DFT results

Task: estimate the r2SCAN ΔSCF result for a hydroxyl's O at interstitial H (charge +1) in a-InZnO (In:Zn = 2:1) (remark: a learned potential made the glass; some sites include a lasting rearrangement of the glass).
Answer: 1σ of the O 1s CLS (N = 8 sites) 0.40 eV